Simulation summary

- Hf2Ni3Si4 in Cmce, +1% biaxial strain in the (001) plane: MACE-MPA-0 (machine-learned potential) energy relative to the unstrained cell 2.654 meV/atom, mean in-plane stress, positive in tension 3.089 GPa
- iron bismuth iodide FeBiI in Pmn21, No. 31, -1.5% uniaxial strain parallel to [001]: PET-OMat-S (machine-learned potential) energy relative to the unstrained cell 1.909 meV/atom, uniaxial stress, positive in tension -1.486 GPa
- As2 Ba2 O2 Zn3 in I4/mmm, No. 139, +3% equibiaxial strain in (100), other strain components zero: DFT (PBEsol) (remark: doubtful) energy relative to the unstrained cell 13.46 meV/atom
- indium aluminum arsenide InAl2As3 in P3m1, No. 156, -3% isotropic strain within the (0001) plane: MACE-MPA-0 (machine-learned potential) energy relative to the unstrained cell 20.90 meV/atom, mean in-plane stress, positive in tension -4.623 GPa
- InGa3Te4 in P3m1, -2% biaxial strain in the (0001) plane: DFT-LDA energy relative to the unstrained cell 6.758 meV/atom, mean in-plane stress, positive in tension -1.863 GPa
- Hf1 S5 Se1 Sn2, 2D form, -0.75% equibiaxial in-plane strain: DFT (PBEsol) energy relative to the unstrained cell 1.413 meV/atom, mean in-plane stress, positive in tension -0.675 N/m
- GeSi2 in Cm, +1% uniaxial strain along [010]: GFN1-xTB (tight binding) energy relative to the unstrained cell 0.787 meV/atom, uniaxial stress, positive in tension 1.108 GPa
- Hg2SeTe in R3m, +3% biaxial strain in the (10-10) plane, other dimensions held: MACE-MPA-0+D3(BJ) (machine-learned potential) energy relative to the unstrained cell 16.07 meV/atom, mean in-plane stress, positive in tension 2.508 GPa
- gallium aluminum oxide GaAlO3 in Pmn21, No. 31, +1% isotropic strain within the (001) plane: DFT (PBEsol) energy relative to the unstrained cell 0.652 meV/atom, mean in-plane stress, positive in tension 1.353 GPa
- Cd5S3Se2 in R3m, -1.5% biaxial strain in the (11-20) plane: PET-MAD-S 1.6 (machine-learned potential) energy relative to the unstrained cell 2.708 meV/atom, mean in-plane stress, positive in tension -1.055 GPa
- ordered NiGe0.375Si0.625 in Pm, No. 6, -0.75% isotropic strain within the (001) plane: PET-OMat-S (machine-learned potential) energy relative to the unstrained cell 0.999 meV/atom, mean in-plane stress, positive in tension -1.681 GPa
- ordered AlP0.5As0.5 in P-4m2, No. 115, -2.4% isotropic strain within the (001) plane: GFN1-xTB (tight binding) energy relative to the unstrained cell 7.772 meV/atom, mean in-plane stress, positive in tension -2.490 GPa
- Au1 I1 Te2 in Pmma, No. 51, -3% isotropic strain within the (001) plane: LAK energy relative to the unstrained cell 12.02 meV/atom, mean in-plane stress, positive in tension -1.869 GPa
- SrMg2Bi2 intermetallic in P-3m1, No. 164, -2.4% uniaxial strain parallel to [11-20]: DFT-LDA energy relative to the unstrained cell 3.584 meV/atom, uniaxial stress, positive in tension -1.571 GPa
- ordered Hf0.25Zr0.75O2 in I-42m, No. 121, +1.5% uniaxial strain parallel to [001]: SevenNet-0+D3(BJ) (machine-learned potential) energy relative to the unstrained cell 1.705 meV/atom, uniaxial stress, positive in tension 3.175 GPa
- Sn3GeSi2 in P3m1, +1% biaxial strain in the (10-10) plane: DFT (PBEsol) energy relative to the unstrained cell 1.775 meV/atom, mean in-plane stress, positive in tension 1.139 GPa